Compound  Symmetry  Case  Method  γ_surf [J/m2]
(100) GeTe surface  Pnma  -  r2SCAN+D4  0.19
Al4SiO8  C2/m  (20-1) surface  DFT (r2SCAN)  1.19
(0001) delta-Ni2Al3 surface  -  NM calculation  DFT (r2SCAN)  1.86
Zn5Se4S  I-4  (130) surface  r2SCAN+rVV10  0.74
Y8Sc7GaO24  P-1  (1-10) surface  DFT (r2SCAN)  1.45
(001) Ag2MgSiTe4 surface  I-42m  -  DFT (r2SCAN)  0.23
calcium aluminum oxide Ca3Al2O6  I4/mmm  (102)-oriented surface  DFT (r2SCAN)  1.28
(114) Mg8Be7GeTe16 surface  I-4  -  DFT (r2SCAN)  0.32
Mg-Cu-In compound Mg6Cu2In  P-62m  (10-11)-oriented surface  DFT (r2SCAN)  0.66
Ho-Ni-Bi compound Ho6NiBi2  P-62m  (10-10)-oriented surface  DFT (r2SCAN)  0.91
(012) ZrGe4O10 surface  P-1  -  DFT (r2SCAN)  1.16
(100) ordered Sr0.75Ca0.25O surface  Pm-3m  -  DFT (r2SCAN)  0.62
ZrTiAl  P63/mmc  (11-20) surface  r2SCAN+rVV10  2.13
(01-11) Hf2N2S surface  P-3m1  -  r2SCAN+rVV10  1.39
calcium yttrium platinum silicide CaYPt4Si4  P4mm  (104)-oriented surface  DFT (r2SCAN)  1.35
(201) melilite-type Nd2Be2GeO7 surface  -  -  DFT (r2SCAN)  1.24